Calculated properties

With optB88-vdW, we obtain for Ti2VB6 (P6/mmm) a D(E) averaged from about 0.2 eV below to about 0.2 eV above EF of 0.279 states/eV per atom. With HSE06, we obtain for CaGa₄ (I4/mmm) a computed Eg of 0.00 eV. With PET-MAD-S 1.6 (machine-learned potential), we obtain for Ca2RuIrGaSi (Pmm2) (+2.25% shear strain between [010] and [100]) a min. optical phonon freq. at Γ (imag. as negative) of 123.8 cm-1. With r2SCAN, we obtain for SrTiNiAs₂ (I4̄m2) (remark: doubtful: the average over energy may be far from the value at the Fermi level itself, and can even change the other way) a D(E) averaged from about 0.2 eV below to about 0.2 eV above EF of 0.181 states/eV per atom. With r2SCAN+D3(BJ), we obtain for Ba₂LaTaS₆ (R3̄) (remark: without LO-TO splitting) a highest-frequency Γ mode without LO–TO splitting of 430 cm-1. Calculations on Pt₂CuAl₆ (P3̄m1) with PET-OMAD-S (machine-learned potential) yield an E_f of -0.63 eV/atom. Calculations on NaLiIn2Se4 (I-4) with r2SCAN yield an E_f of -1.01 eV/atom. Calculations on AgAl (Cmcm) (in the AgSn lattice) with HSE06 (remark: doubtful: it relaxed to a cell whose proportions differ from the given one's by over 8%) yield a D(E) averaged from about 0.2 eV below to about 0.2 eV above EF of 0.315 states/eV per atom and a mean carrier speed at the Fermi energy of 9.988 10⁵ m/s. Calculations on PtNi₂Ga₃ (P4/mmm) with HSE06 yield a D(E) averaged from about 0.2 eV below to about 0.2 eV above EF of 0.307 states/eV per atom. With HSEsol, we obtain for SrPdCuZn (R3m) a D(E) averaged from about 0.2 eV below to about 0.2 eV above EF of 0.358 states/eV per atom and a mean carrier speed at the Fermi energy of 8.074 10⁵ m/s. Calculations on PbHg₃S₂Te₂ (R3m) with vdW-DF2 yield a volume per atom of 37.3 A^3/atom. With r2SCAN, we obtain for NbGaBr₆ (R3̄) (remark: doubtful) a reciprocal of the direction-averaged inverse hole effective mass of 1.311 mₑ.